Calculated properties

crystal	symmetry	case	functional	remark	result
α-cristobalite SiO2(101) with 4.9 single silanols per nm²	-	band of the O-H stretch of weakly hydrogen-bonded OH bonded to Si (the lower in wavenumber of 2 such; one mode per cell) at the reacting site before the step Zr-O-H* + HfCl4 → Zr-O-HfCl3* + HCl (earlier: ZrCl4 binds at O-H and loses Cl as HCl, then H2O replaces the grafted group's Cl with OH, releasing HCl (three times)), 1.6 nm² cell	PBEsol	not checked against measurements; rough, from few k-points	infrared intensity (per cell, summed over both in-plane directions) 530 km/mol
S-doped GaP (F-43m, 6.25% of P sites substituted, 1.5×10²¹ cm⁻³)	-	non-SOC calculation, ordered array of neutral impurities, host at its undoped r2SCAN lattice constants	TASK on r2SCAN geometries	not checked against measurements; the sampled k-points may miss some valleys	Fermi level above the conduction band edge 0.304 eV
atomic H adsorbed on Al-terminated RuAl(100) precovered with 1.9 dmbd per nm²	-	1.61 nm² cell, dmbd: 2,3-dimethylbutadiene	rev-vdW-DF2	this method missed its lab check on clean surfaces; the clean surface's cell may differ in width	change in adsorption energy from the clean surface (positive if weaker) -0.10 eV
the aqueous cleavage of the B-N bond of B(NH2)(OH)-NHB(NH2)2 (a cluster model of boron nitride) by HF	-	3 further explicit waters, etchant at 1 mol/L, associative path	r2SCAN-D4/SMD//B3LYP-D4	this method missed its lab check; probably overstates the barrier, as another protonated group would leave first	Gibbs energy barrier at 25 °C (largest rise from the reactants or any minimum reached first) 36.0 kJ/mol; log10 of the Eyring rate per bond in s⁻¹ (25 °C, 1 mol/L of etchant) 6.5
Cl-for-O substitution in amorphous In-Ga oxide with 2 In to every 1 Ga	-	O site, d(O–Ga) = 1.87, 1.89 Å and d(O–In) = 2.41, 2.47 Å in the defect-free cell, E_F = E_CBM, chemical potentials from ½Cl2 and ½O2	HSE06	a learned potential made the glass; not checked against measurements; one site in one model; includes a lasting rearrangement of the glass	formation energy (charge +1) 1.91 eV
V_O+H complex in a-InMgO with In:Mg = 5:1	-	per-site values, averaged	DD-PBE0	a learned potential made the glass; not checked against measurements; only 6 of 12 sites gave a value; leaves out sites that trap nothing, so probably too deep for the whole film; some of its traps are shallow in r2SCAN, and may ionise in a larger cell	transition level below conduction band (+1/-1) -0.73 eV; transition level below conduction band (+1/-1, after any downhill hop at each charge) -0.83 eV
diamond cubic silicon	#227	Pt_Si-Na_i complex, lowest-energy structure taken separately for each charge	HSE06	the spin is unsure	relaxation volume (charge -1, Fermi level at the valence band top) 12.2 Å³; relaxation volume (charge -1, Fermi level at the conduction band bottom) 15.0 Å³; slope of the formation energy with tensile biaxial strain in the (001) plane (charge -1, Fermi level at the valence band top, minimum over orientations) -259 meV/%; slope of the formation energy with tensile biaxial strain in the (001) plane (charge -1, Fermi level at the valence band top, maximum over orientations) -11 meV/%; slope of the formation energy with tensile strain under uniaxial stress along [110] (charge -1, Fermi level at the valence band top, minimum over orientations) -127 meV/%; slope of the formation energy with tensile strain under uniaxial stress along [110] (charge -1, Fermi level at the valence band top, maximum over orientations) -5 meV/%
gaseous Mn(SiH3)(CO)4⁺	-	doublet, rearranged, cation of: tetracarbonyl(silyl)manganese	ωB97M-V//ωB97X-D3(BJ)	-	electronic energy of the quartet relative to the doublet 0.43 eV
HfZrO4	Pc	Al on Hf's site next to Si on Hf's site, polar orthorhombic phase, Hf and Zr in alternate (001) planes, charge 0, spin 1/2, about C1 symmetry, nucleus: O with 1 Al at 1.83 Å and 1 Zr at 2.15 Å, with the most spin	DD-PBE0 on HSE06 geometries	a lower, rearranged state exists	isotropic ¹⁷O hyperfine coupling a -43.1 MHz; axial ¹⁷O hyperfine coupling b (A∥ = a + 2b) -107 MHz; quadrupole coupling eQVzz/h of ¹⁷O -11.2 MHz; net spin on the atom (in its Voronoi cell) 0.679 electrons
corundum (alumina)	-	C_Al-Va_O complex, total magnetic moment 1 μB for q = -2 and 0 μB for q = -3, metastable configuration at q = -2	HSE06	it has rearranged away from the named sites; the same atoms are lower as another defect; one charge is never the lowest (negative U)	transition level above valence band (-2/-3) 2.77 eV; transition level below conduction band (-2/-3) 5.34 eV
reaction Ni(Me-amd)2* → Ni(Me-amd)* + Me-amd* on Ni/Si-terminated NiSi(111) precovered with 2.6 H per nm²	-	1.54 nm² cell, Me-amd: N,N'-dimethylacetamidinate	RPBE//rev-vdW-DF2	the saddle has no imaginary mode on a rigid slab	activation barrier from the adsorbed reactant 0.32 eV; energy of the transition state relative to the gas-phase reactant -1.59 eV; energy of the transition state less that on the clean surface, both relative to the gas 0.62 eV
bare Mo(110)	-	band of the symmetric C-H stretch of CH3 bonded to C (2 modes per cell) at the reacting site after the step SiH3(NiPr2) → SiH3* + NiPr2*, 1.1 nm² cell	r2SCAN+rVV10	such values missed their lab check in r2SCAN+rVV10; the product may have lower forms	harmonic wavenumber (intensity-weighted mean) 3020 cm-1; anharmonic wavenumber (Morse estimate) 2891 cm-1; harmonic wavenumber with D in place of H 2169 cm-1
bare RuO2(110)	-	ordered monolayer of the thiol C8H18S (R-SH → RS* + H*, R = octyl, H* on a surface anion), 3.4 molecules per nm², 2 per cell	rev-vdW-DF2	this kind of calculation missed its lab check; r2SCAN+rVV10's magnetism here may be an artefact; such changes were mostly too negative; without spin, though the layer may be magnetic	change in work function on coating -0.85 eV
[Ta(C4H3O6)(OH)4]2− in water	-	distorted octahedral, singlet, ligand bound by 1 alcohol O and 1 carboxyl O, protonated at alcohol O; ligand, in any protonation state: L-tartrate	B3LYP-D4/C-PCM with no outer waters	-	bond length from Ta to the ligand's alcohol O 1.982 Å; bond length from Ta to the ligand's carboxyl O 2.176 Å; shortest bond length from Ta to hydroxide 1.950 Å; longest bond length from Ta to hydroxide 1.989 Å
a free-standing (011) film of 8 cation layers cut from polar orthorhombic (Pca21) HfO2	-	polar axis c, with 3 × (O replaced by NH) on each face per 37 Å² cell	r2SCAN on r2SCAN+rVV10 geometries	not checked against measurements; it may have no barrier to the lower form; sensitive to the arrangement of H; only metastable	vacuum level at the polarization's positive face minus that at its negative face -0.86 eV
zero-bias MIM junction of FE ZrO2(111) (Pca2_1) with Ru(0001) on both sides	-	6 cation planes thick, hcp Ru strained to fit the film, abrupt single-domain model, polarization counted from cubic fluorite, with 1/2 H added for each outermost cation at its top interface, polarized away from the top interface	RPBE on r2SCAN+rVV10 geometries	not checked against measurements; includes any change in the interface's reconstruction	energy change from the stoichiometric interface (relative to H2 at 0 K, uncorrected) -0.08 eV per H added
monoclinic zirconia	#14	F_O-Y_Zr complex, lowest-energy structure taken separately for each charge	DD-r2SCAN	not checked against measurements	relaxation volume (charge 0) 6.4 Å³; slope of the formation energy with tensile biaxial strain in the (001) plane (charge 0) -97 meV/%; slope of the formation energy with tensile strain under uniaxial stress along [100] (charge 0) -42 meV/%
Mn-for-Sc substitution at the Al3Sc(111)‖bilayer-graphene coincidence interface	-	solute on the Sc site of highest compression, interfacial coverage 1 atom / 0.87 nm², surface cells matched 3:16, rotation 30°, graphene strained 1.8% and 1.8%	r2SCAN+rVV10	not checked against measurements; an idealized interface, with no sites tried inside the graphene	segregation energy from a substitutional site in bulk Al3Sc (negative if bound) -0.39 eV
rhombohedral LaAlO3	R-3c	Ca on La's site next to a vacancy of O, in its lowest form at each charge	DD-r2SCAN	rough, as the host's stress is far from linear; the supercell may bias an open shell's anisotropy; not checked against measurements	lowest principal value of the elastic dipole (positive if it expands the crystal) (charge 0) -5.9 eV; middle principal value of the elastic dipole (positive if it expands the crystal) (charge 0) -3.7 eV; highest principal value of the elastic dipole (positive if it expands the crystal) (charge 0) -2.9 eV
Pmc21 MgZnO2 doped with 2.6×10^21 cm^-3 In on Mg sites (12.5% substitution)	-	periodically doped ordered alloy, neutral impurities, r2SCAN cell parameters from before doping, excluding SOC	r2SCAN	not checked against measurements	Fermi level above the conduction band edge (undoped host with as many electrons in rigid bands) 1.563 eV; density of states at the Fermi level (undoped host with as many electrons in rigid bands) 3.4e+21 per eV per cm³
C2H6/wz-ZnO(10-10) (clean)	-	molecular adsorption, coverage 0.75 nm⁻²	rev-vdW-DF2//r2SCAN+rVV10	-	adsorption energy (negative if bound) -0.33 eV
zinc-blende Si0.5Ge0.5	#216	vanadium in an interstitial position, an ordered alloy, charge +2, spin 3/2, about Td symmetry, nucleus: Si with 4 Ge at 2.39 to 2.40 Å, 4.62 Å from the atom with the most spin, mean of 12 alike	DD-PBE0 on HSE06 geometries	the isotropic part lacks core polarization	isotropic ²⁹Si hyperfine coupling a -0.31 MHz; axial ²⁹Si hyperfine coupling b (A∥ = a + 2b) 0.15 MHz
Sc2O3 in non-crystalline form	-	reaction Sc-O + HF → Sc-F + H-O of one molecule with one Sc-O bond, at one 2.06 Å bond chosen for a low-lying TS, where the attacked Sc has 6 O neighbors and the leaving O has 4 Sc, at 98°, 103° and 145° to the bond	r2SCAN on r2SCAN+rVV10 geometries	the same calculation in r2SCAN+rVV10 missed its lab check on reaction energies; a learned potential made the glass; other bonds change too; the search is unsure in glasses with a metal; the molecule falls apart with no barrier; the attacked bond doesn't fully break	reaction energy (from the free gas and the empty glass, negative if favourable) -1.60 eV
the gas-phase ligand exchange ZrH3Cl + AlH3 → ZrH4 + AlH2Cl	-	-	ωB97X-D3(BJ)	-	Zr-Cl distance (reacting bond in the first reactant) 2.31 Å; Zr-Cl Mayer bond order (reacting bond in the first reactant) 1.12; Hirshfeld charge on the Zr in the first reactant 0.70 e; Al-H distance (reacting bond in the second reactant) 1.59 Å; Al-H Mayer bond order (reacting bond in the second reactant) 0.95; Hirshfeld charge on the Al in the second reactant 0.49 e